DFT results

AuCu₂Sn₃ intermetallic in C2/m, no. 12, (110)-oriented surface, t_film = 4.1 Å / DFT-PBEsol / surface energy 0.84 J/m2
InAs in R-3m, Sn substituting for In, under +0.8% of biaxial strain in the (111) plane, 25% Sn / rSCAN / density of states within about 0.4 eV of the Fermi level 0.422 states/eV per atom
SiGe in C2/c, no. 15 / DFT-r2SCAN / calculated widest gap near the Fermi level 0.726 eV / calculated gap between filled and empty levels 0.726 eV; vs measured: Si0.5Ge0.5 (alloy, amorphous): optical gap = 1.45 eV (film, hydrogenated a-Si,Ge:H, about 50 at.% Ge, glow discharge, Tauc plot)
(110)-oriented tetragonal SnP surface, t_film = 13.5 Å / DFT (LDA) / work function 4.54 eV
zirconium titanium nitride ZrTiN₂ in R3̄m, no. 166, neutral Zr-on-Ti antisite defect, 28-atom supercell / TPSS / density of states within about 0.4 eV of the Fermi level 0.394 states/eV per atom
(110)-oriented L10 PdNi surface, t_film = 9.4 Å / RPBE / density of states within about 0.2 eV of the Fermi level 1.698 states/eV per atom / spin polarisation near the Fermi level -75.88 % / largest spin moment on one atom 0.964 μB
potassium manganese sulfide KMnS₂ in C2/c, no. 15, (001)-oriented surface, t_film = 4.9 Å / revPBE / net moment 1.00 μB/atom
aluminum gallium phosphide AlGa₃P₄ in P4̄3m, no. 215 / PET-MAD-S 1.6+D3(BJ) (machine-learned potential) / energy of mixing from GaP and AlP in the F-43m structure 1.577 meV/atom
calcium zinc antimonide CaZn₂Sb₂, (10-11) film, thickness ~14 Å, Sn replacing the outermost Zn atoms / DFT-PBE / ionization energy 3.68 eV
tungsten palladium germanide WPdGe in P6̄2m, no. 189 / PET-OMat-S (machine-learned potential) / shear modulus (Hill average) 72.32 GPa / Young's modulus (Hill average) 193.5 GPa / elastic constant C11 283.4 GPa / elastic constant C12 149.7 GPa / elastic constant C13 163.8 GPa / elastic constant C33 264.4 GPa
Mg₂AgZn intermetallic in Fm3̄m, no. 225, (110)-oriented surface, t_film = 14.1 Å / DFT-r2SCAN / work function 4.03 eV
calcium tin germanide Ca₂SnGe in Amm2, no. 38 / SevenNet-0 (machine-learned potential) / bulk modulus 40 GPa
tin oxide SnO in Pmn2₁, no. 31, sheet, 3L / r2SCAN+rVV10 / electron affinity 3.20 eV; vs measured: SnO (P4/nmm): electron affinity = 3.8 eV (printed film about 4 nm thick, UPS)
RuCo2 in P-3m1, (0001) surface, 18.3 Å film / DFT-PBE (remark: not the ground state; doubtful: it includes the strain energy of another functional's geometry) / surface energy 2.32 J/m2
ThGeTe in I4/mmm, no. 139, P on the Te site, 1 out of 10 / PET-MAD-S 1.6 (machine-learned potential) / substitution energy 0.85 eV
MoSeTe in P3m1, no. 156, sheet, 4L / HSE06@PBE (remark: doubtful) / ionization energy 5.63 eV
MoRu₄ intermetallic in P6̄m2, no. 187, Co on the Ru site (site 3 of 5), dopant: Co, 12.5% / DFT (LDA) (remark: doubtful) / net spin moment of the cell 0.964 μB
TlBiSeTe in R3m, no. 160 / DFT (LDA) / energy of formation -0.32 eV/atom
(100)-oriented Mg₅S₃Te₂ surface in I4̄m2, no. 119, t_film = 6.4 Å / DFT-PBEsol / electron affinity 3.13 eV
RhPd₂ intermetallic in P3̄m1, no. 164, (0001)-oriented surface, t_film = 20.2 Å / DFT-r2SCAN (remark: doubtful: it includes the strain energy of another functional's geometry) / surface energy 1.54 J/m2
rhombohedral Sb in R-3m, (11-20) surface, 17.3 Å film / DFT-PBEsol / work function 4.38 eV; vs measured: Sb (R-3m): work function = 4.7 eV
Heusler NbRu₂Al, Pb on the Al site, 1 out of 8 / DFT-r2SCAN / density of states within about 0.4 eV of the Fermi level 0.360 states/eV per atom
manganese phosphide MnP in Pnma, no. 62, (100)-oriented surface, t_film = 10.3 Å / DFT-PBE / net moment 0.90 μB/atom
Na₃BS₃ in C2/c, no. 15 / LDA+SOC / mean electron mass 1.39 m_e